4H-silicon carbide [P63mc], As-on-C substitution (As_C), on the 2b site with 4 Si neighbours at a mean 1.88 Å, in the growth that favours it most, with chemical potentials relative to the elements of -0.09 eV for As and -0.43 eV for C by r2SCAN with HSE06 band edges (remark: not converged with the cell's size; not checked against measurements) → charge-state +1 formation energy (E_F at the VB maximum) 1.25 eV, ΔH_f (E_F = E_VBM + E_g/2) 2.82 eV
2H-molybdenum(IV) sulfide, Na-on-Mo substitution (Na_Mo) by HSE06 → shortest Na–S separation, defect charge 0 2.54 angstrom, Δr(Na) from the lattice site, q = 0 0.03 angstrom, shortest Na–S separation, defect charge -1 2.55 angstrom, Δr(Na) from the lattice site, q = -1 0.01 angstrom, shortest Na–S separation, defect charge -2 2.54 angstrom, Δr(Na) from the lattice site, q = -2 0.03 angstrom
gas-phase reaction BH(NMe2)2 → B(NMe2)2 + H by a collision-limit estimate on ωB97M-V//PBE0-D3(BJ) (remark: not checked against measurements) → log10 of the upper-bound first-order rate constant (s⁻¹) in the high-pressure limit at 200 °C -32.5, log10 of the upper-bound first-order rate constant (s⁻¹) in the high-pressure limit at 300 °C -23.9, log10 of the upper-bound first-order rate constant (s⁻¹) in the high-pressure limit at 400 °C -17.8
cyclic adsorbate cyclo[CCCH2CHCCHCHCH2] on a Rh(211) slab by rev-vdW-DF2 → nearest-neighbour C_ads–Rh_surf distance 2.06 angstrom, nearest-neighbour H_ads–Rh_surf distance 1.99 angstrom, longest intra-adsorbate C-C bond length 1.53 angstrom, C-H bond length of the adsorbed species 1.15 angstrom
bare copper(111), reaction Ru(dmbd)(CO)3 → Ru(CO)3* + dmbd* (Ru(dmbd)(CO)3 = tricarbonyl(2,3-dimethylbutadiene)ruthenium) at a full inhibitor layer of butylphosphonic acid (bound by BuPO3H2 → PC4H10O3* + ½ H2; 5.4 per nm²), 1.48 nm² cell by optB88-vdW//r2SCAN+rVV10 (remark: not checked against measurements; a surface atom is drawn up, over an unknown barrier; its electronic state is in doubt; the top may be a constrained point on the way into the layer) → apparent activation energy relative to the separated reactants 2.89 eV
amorphous HfO2 with 6.7 OH groups per square nanometer, reaction O-H* + AlCl3 → O-AlCl2* + HCl (first ligand exchange), 1.19 nm² cell by ωB97M-V//r2SCAN+rVV10 (remark: r2SCAN+rVV10 missed its lab check on barriers; a higher saddle may lie on the way; one patch of a glass that a learned potential made) → TS energy vs. separated reactants -1.84 eV, barrier for the back reaction out of an intermediate 0.58 eV
N vacancy near the interface of Al0.25Ga0.75N strained in-plane to the GaN(0001) lattice, 1.6 Å into the GaN from interface 1, the Ga face, (0001), of GaN against Al0.25Ga0.75N, at a site bonded to 4 Ga by HSE06 (remark: one site in one model; this method missed its lab check) → thermodynamic charge transition level ε(+3/+1) referenced to the GaN valence band maximum 0.45 eV, (+3/+1) charge transition level below the CBM of GaN 2.76 eV, thermodynamic charge transition level ε(+3/+1) referenced to the Al0.25Ga0.75N valence band maximum 0.68 eV, (+3/+1) charge transition level below the CBM of Al0.25Ga0.75N 3.03 eV, thermodynamic charge transition level ε(+1/0) referenced to the GaN valence band maximum 3.08 eV, (+1/0) charge transition level below the CBM of GaN 0.13 eV
reaction ZnCl2(g) + SiH4(g) → Zn(SiH3)Cl(g) + HCl(g) by ωB97M-V//ωB97X-D3(BJ) → Eckart κ(T) for the highest transition state at T = 100 °C 2.5, Eckart κ(T) for the highest transition state at T = 200 °C 1.7, Eckart κ(T) for the highest transition state at T = 300 °C 1.4, Eckart κ(T) for the highest transition state at T = 400 °C 1.3
amorphous In-Ga-Zn oxide (In:Ga:Zn = 4:2:3), O atom (bonded to 2 In and 2 Zn; 3.52 Å from the defect) at an O vacancy (charge 0; the missing O was bonded to 3 In and 1 Zn; nearest metals In at 1.8 Å, Zn at 1.8 Å, In at 2.5 Å, In at 3.1 Å and Zn at 3.6 Å) by HSE06 on r2SCAN geometries (remark: such values missed their lab check; a learned potential made the glass) → ¹⁷O quadrupole coupling C_Q (eQV_zz/h) 3.22 MHz
gaseous Ta(NtBu)F2, name: (tert-butylimido)difluorotantalum by binary-encounter-Bethe (BEB) theory on Hartree-Fock orbitals with an ωB97M-V threshold (remark: not checked against measurements; Hartree-Fock's electronic state may differ from DFT's) → peak total electron-impact ionisation cross-section 17.9 Å², energy of the electron-impact ionisation cross-section maximum 83 eV
NbNiP2 [Pnma], r2SCAN structure, axes b < a < c by HSE06 → v_F (Fermi-surface average) 5.04 ×10⁵ m/s
gaseous ReS2, name: rhenium disulfide by ωB97M-V//ωB97X-D3(BJ) (remark: the doublet is spin-contaminated, so the true gap may differ much) → electronic energy difference E(doublet) − E(quartet) 0.33 eV